rhombohedral potassium niobium oxide, germanium dopant on a niobium site (Ge_Nb), 1 out of 7 by SOGGA (remark: doubtful) => net spin magnetisation per cell 0.001 μB, maximum site-projected spin moment 0.000 μB
Be2Cl3I (Cm), Cu substituting for Be, 1 in 12 by rVV10 => net spin magnetisation per cell 1 μB, maximum site-projected spin moment 0.416 μB